HSE06 on r2SCAN geometries run on amorphous gallium zinc oxide with an atomic Ga:Zn ratio of 2:1, O atom (bonded to 2 Ga and 2 Zn; to 2 Ga and 1 Zn without the defect; 3.47 Å from the defect) at interstitial H (charge +1; as a hydroxyl; nearest metals Ga at 2.3 Å, Ga at 2.4 Å, Ga at 2.6 Å, Zn at 2.6 Å and Zn at 3.0 Å) (remark: such values missed their lab check; a learned potential made the glass) finished: quadrupole coupling C_Q of ¹⁷O = -3.28 MHz